| formula | space group | system | theory | remark | result |
|---|---|---|---|---|---|
| amorphous InGaZnO_x (In/Ga/Zn molar ratio 1/1/4) | - | Zn atom (neighbours O at 1.87, 1.92 and 2.00 Å; nearest metal Ga at 2.64 Å; 4.89 Å from the defect) at an O vacancy holding one H (charge 0; as H on metal; the missing O was bonded to 2 Ga and 2 Zn; nearest metals Ga at 1.8 Å, Zn at 1.8 Å, Zn at 2.5 Å, Ga at 2.6 Å and Zn at 3.3 Å) | HSE06 on r2SCAN geometries | not checked against measurements; a learned potential made the glass; it may ionize in a larger cell; the isotropic part lacks core polarization; this form is never the stable one in HSE06 | ⁶⁷Zn isotropic hyperfine parameter A_iso 113 MHz; smallest-magnitude ⁶⁷Zn A-tensor principal component 103 MHz; ⁶⁷Zn HFC tensor principal value of intermediate magnitude 104 MHz; principal ⁶⁷Zn hyperfine coupling constant of largest magnitude 133 MHz |
| one Cr adatom at the triangular-microfaceted B step of the Pt(111) surface | - | - | transition-state theory on r2SCAN+rVV10 with PBEsol's prefactor | this method missed its lab check on barriers; the slab's magnetism may be an artefact; the prefactor is assumed, and may be tenfold off | single-path rate of adatom descent at the step via atomic exchange at 25 °C 11000 s⁻¹; single-path rate of adatom descent at the step via atomic exchange at 100 °C 520000 s⁻¹; single-path rate of adatom descent at the step via atomic exchange at 250 °C 4.4e+07 s⁻¹; single-path rate of adatom descent at the step via atomic exchange at 400 °C 5.2e+08 s⁻¹ |
| Pca2₁ ZrO2 with Sr on 3.12% and W on 3.12% of the cation sites | - | zero pressure, single Zr30SrWO64 SQS realization, uniform (no nucleation or domain walls) switching via Pbcm with through-plane O displacement past the cations | r2SCAN+rVV10 | this method missed its lab check; real films switch at far lower fields | intrinsic coercive field from the maximum slope of the switching path, forward 14.0 MV/cm; intrinsic switching field from the maximum slope of the energy path, backward 15.0 MV/cm |
| Si(100)-(2×1), with one NH2 and one H on each dimer, and every NH2 on the same side of the row | - | band of the rock of CH3 bonded to C (mixed with the C-C stretch of CH3 bonded to C; the higher in wavenumber of 2 such; 2 modes per cell) at the reacting site after the step N-H* + Hf(NEtMe)4 → N-Hf(NEtMe)3* + HNEtMe, 1.2 nm² cell | rev-vdW-DF2 | the product may have lower forms | intensity-weighted harmonic frequency ΣI_iω_i/ΣI_i 1038 cm⁻¹ |
| clean In2O3(111) (bixbyite, space group Ia-3) | - | surface In atom (bonded to 5 O; 0.9 Å below the adsorbate-free surface's top heavy atom) beside intact adsorbed MoF6, adsorbed at an areal density of 0.56/nm² | r2SCAN+rVV10 | partly dissociated, with a bond stretched by over 18%; at best metastable, as a reacted form is lower; a bond of the surface opens | length of the shortest indium–oxygen bond 2.11 Å; longest In–O bond length 2.20 Å |
| surface-fluorinated monoclinic HfO2(-111) (F coverage: 18.3 atoms/nm²) | - | ligand transfer F* + TiCl4 → Cl* + TiFCl3, which hands Cl to a top Hf atom (originally bonded to 5 F and 3 O; already with 2 Cl in place of as many F; already 2.8 Å from its original site), surface unit cell of 1.31 nm² | RPBE//r2SCAN+rVV10 | not checked against measurements; the starting surface has a lower form; the surface is metastable, as it has a lower form | energy of the most stable bound configuration located relative to reactants at infinite separation -0.26 eV; energy of the separated products relative to the most strongly bound state found 0.86 eV |
| gaseous W(vtms)(CO)4⁻ | - | doublet, rearranged, anion of: tetracarbonyl(vinyltrimethylsilane)tungsten | ωB97X-D3(BJ) | - | d_min(W–C) 1.957 Å |
| gaseous SnCp(OH) | - | name: (cyclopentadienyl)(hydroxo)tin | binary-encounter-Bethe (BEB) theory on G0W0 levels//ωB97X-D3(BJ) | not checked against measurements | energy of the electron-impact ionisation cross-section maximum 69 eV |
| Rh | No. 225 | Ga randomly substituted for Rh, c = 12.0/100 per lattice site | PBEsol | - | typical Ga–Ga NN distance 2.84 Å; typical distance d(Ga–Rh) to the closest Rh atom 2.61 Å; typical Rh–Rh NN distance 2.65 Å |
| reaction H2* → 2 H* on Al-terminated RuAl(100) precovered with 20.5 H per nm² | - | 1.07 nm² surface supercell | RPBE//rev-vdW-DF2 | not checked against measurements | energy change of the surface reaction, each species adsorbed on its own 0.22 eV |
| zinc-blende GaAs | F-43m | C on As's site next to a vacancy of Ga, net spin 0 μB at charge 0 and 1 μB at charge -1, in a metastable form at charge -1 | HSE06 | the same atoms are lower as another defect; the pair isn't bound at some charges; such values missed their lab check | structural relaxation energy of the q = 0 state from the atomic positions of the q = -1 state 0.39 eV; structural relaxation energy of the q = -1 state from the atomic positions of the q = 0 state 0.48 eV |
| Si vacancy near the Al2O3/4H-SiC(0001) interface | - | 3.3 Å into the 4H-SiC from interface 1, the Si face, (0001), of 4H-SiC against Al2O3, at a site bonded to 4 C, Fermi level at the VBM of 4H-SiC, against Si | HISS | one site in one model; the defect moves or rebonds away from this site; not checked against measurements | E_f (q = +2) 3.95 eV; E_f (q = +1) 5.53 eV; E_f (q = 0) 7.98 eV |
| a-HfO2-coated a-InGaZn4O7 | - | In atom (bonded to 5 O at 2.07 to 2.25 Å; 3.3 Å from the defect's centre; 0.6 Å into the amorphous InGaZn4O7 from the interface) at an O vacancy (charge 0; 2.0 Å into the amorphous InGaZn4O7 from the interface) in a stack | HSE06 | one small model of the interface; includes a wider rearrangement of the stack; atoms move off their sites | IAO-derived net atomic charge q(In) in the ground state 1.10 e |
| the gas-phase dissociative ionization e⁻ + Cr(C2Me2)(CO)4 → Cr(C2Me2)(CO)3 + CO⁺ + 2 e⁻ | - | C2Me2: 2-butyne | B2GP-PLYP-D3(BJ)//ωB97X-D3(BJ) | not checked against measurements; a ground state's spin is unsure | thermochemical threshold at 0 K 16.17 eV |
| α-quartz SiO2 | No. 154 | O monovacancy next to Zr replacing Si, overall spin moment 1 μB when the defect charge is +1, 0 μB when it is 0 | r2SCAN | one charge is never the lowest (negative U); such barriers missed their lab check, and real ones can be far lower | nonradiative electron capture barrier in the Marcus approximation, charge state +1 before capture 1.80 eV; classical activation energy for hole capture at charge 0, from the CC diagram 0.09 eV; Marcus hole-capture barrier, q = 0 0.05 eV |
| bilayer of SnSSe (Se-Sn-S from the bottom) on SnSSe (S-Sn-Se from the bottom) in AbC AcB stacking | - | stacking order: bottom → top, anions: uppercase | r2SCAN+rVV10 | not checked against measurements | vacuum-aligned VBM (top-side vacuum, at fractional distance 0.08 from Γ to M) -6.624 eV; layer-projected weight of the valence band maximum (VBM) on layer 1 from the bottom 52 %; layer-projected weight of the valence band maximum (VBM) on layer 2 from the bottom 48 %; conduction band edge at M with respect to the vacuum level above the slab -5.470 eV; share of the CBM partial charge density in layer 1 from the bottom 41 %; share of the CBM partial charge density in layer 2 from the bottom 59 % |
| In vacancy near the pseudomorphic In0.5Ga0.5As/InP(001) interface | - | 5.1 Å from the interface 1 plane, in In0.5Ga0.5As, coordinated to 4 As | r2SCAN | one site in one model; one charge is only metastable; the same calculation in HSE06 missed its lab check | Et − Ev (-2/-3), In0.5Ga0.5As 0.41 eV |
| amorphous InGaZnO_x (In/Ga/Zn molar ratio 10/1/1) | - | O atom (bonded to 2 In and 1 Zn; 3.08 Å from the defect) at an O vacancy holding one H (charge +1; as H on metal; the missing O was bonded to 3 In and 1 Ga; nearest metals Ga at 1.8 Å, In at 2.2 Å, In at 2.5 Å, In at 2.8 Å and In at 3.6 Å) | r2SCAN | not checked against measurements; a learned potential made the glass; the structure isn't a minimum in HSE06; without the cell's charged background, about 0.2 eV higher per unit of positive charge; with the core hole its sign may differ | initial-state chemical shift of the O 1s binding energy from its mean in the defect-free film -0.01 eV; initial-state chemical shift of the O 1s XPS binding energy from the same atom's defect-free value 0.12 eV |
| Cu | No. 225 | P adatom on the (111) surface, unreconstructed vicinal (557), A steps (close-packed, square microfacet), 12.4 Å terraces, P at the step, one per 7.6 Å of step, bonded to 2 step-foot, 2 step-edge and 1 terrace Cu | PBEsol | not checked against measurements | E − E(most stable terrace site) -0.96 eV |
| Nb on W's site in amorphous Ru46W28N26 | - | mean over sites | r2SCAN | a learned potential made the glass | QB(Nb) 1.67 e; volume enclosed by the zero-flux surfaces around Nb 11.9 Å3; local magnetic moment of Nb 0 Bohr magnetons; distance between Nb and the closest atom 2.05 Å |
| adatom of chlorine on the Mo3Si(110) surface terminated by silicon atoms | - | Cl at its most stable site, 1.5 atoms/nm² | RPBE on rescaled rev-vdW-DF2 geometries | the same calculation in rev-vdW-DF2 missed its lab check on pure metals | adsorption energy of Cl referenced to gaseous HCl minus ½ H2, negative if exothermic -0.61 eV |
| amorphous GeO2 | - | reaction Ge-O + NH3 → Ge-NH2 + H-O of one molecule with one Ge-O bond, at one 1.77 Å bond picked for a low transition state, with the attacked Ge bonded to 4 O, and the leaving O to 2 Ge at an angle of 114° to the bond | PBE0-D3(BJ) on r2SCAN+rVV10 geometries | not checked against measurements; a learned potential made the glass | energy of the pre-reaction complex relative to the gas-phase molecule and the bare glass -0.58 eV |
| SiO2 layer on the (1-100) surface of GaN | - | N atom (bonded to 4 Ga at 1.95 to 1.97 Å; 3.2 Å from the defect's centre; 3.5 Å into the GaN from the interface) at an N vacancy (charge 0; spin moment 1 μB; 4.4 Å into the GaN from the interface) in a stack | HSE06 | one small model of the interface | IAO-derived net atomic charge q(N) in the ground state -0.85 e |
| anatase TiO2 (I41/amd) with Cl at 3.12% of the O positions and a dopant density of 1.8 × 10²¹ /cm³ | - | neutral dopants repeated periodically, r2SCAN lattice constants of the undoped host, site symmetry m (Cs), SOC neglected | LAK on r2SCAN geometries | the same calculation in HSE06 missed its lab check | calculated doping-induced change in the separation of the host-like conduction and valence band edges 0.197 eV |